Computed values

a Si dangling bond (backed by two Si and one O) near the interface of HfO2 on Si(001), 0.4 Å into the Si from interface 1, the upper (001) face of Si against HfO2, total charge +1, reaction: Si-H → bare Si + H in a nearby bond | DFT-HSE06 (remark: one path at one site in one model; this method missed its lab check) | ETS relative to neutral passivated site + hole at Si VBM: 2.50 eV | relative energy of the final state, referenced to the neutral passivated site and a Si VBM hole: 1.60 eV
a Si dangling bond (backed by three Si) near the interface of SiO2 on Si(001), 0.7 Å into the Si from interface 2, total charge +1, reaction: Si-H → bare Si + H in a nearby bond | DFT-r2SCAN (remark: one path at one site in one model; the same calculation in HSE06 missed its lab check) | ETS relative to neutral passivated site + hole at Si VBM: 2.29 eV